First-principles data

DFT-PBEsol predicts that orthorhombic Cd3Zn5 (Pmm2, #25) (at 9 GPa) has a longest Cd bond length in the first coordination shell of 2.856 Å and a volume change of -9.056 %.

DFT-r2SCAN predicts that monoclinic Sc2O3 (C2/m, #12) (-3.6% uniaxial strain along [001]) has a m_e* of 3.23 m₀.